DFT results

HISS gives HfLiAu₃Hg (space group Cm, no. 8) (remark: doubtful: the cell and its end members may not have kept one structure) a mixing enthalpy with respect to C2/m HfAu₄Hg and C2/m HfLi₄Hg of -137.3 meV atom⁻¹.